Calculated properties

1. gaseous ReI, name: rhenium monoiodide: ωB97M-V//ωB97X-D3(BJ) (remark: not checked against measurements; probably a little low, as the bonds to iodine come out too short) vertical detachment energy (VDE) of the anion 2.13 eV
2. gaseous BrNO, name: nitrosyl bromide: CCSD(T)//ωB97X-D3(BJ) (remark: not checked against measurements; not a one-electron transition, so may not be a spectrum's first strong band) vertical detachment energy of the anion (weakly bound fragments) 3.27 eV
3. gaseous Ti(OiPr), name: isopropoxotitanium: PBE0-D3(BJ)//ωB97X-D3(BJ) (remark: not checked against measurements) vertical detachment energy (VDE) of the anion 0.67 eV
4. gaseous Co(SiCl3)(CO)2, name: dicarbonyl(trichlorosilyl)cobalt: ωB97M-V//ωB97X-D3(BJ) (remark: not checked against measurements) vertical detachment energy (VDE) of the anion 3.27 eV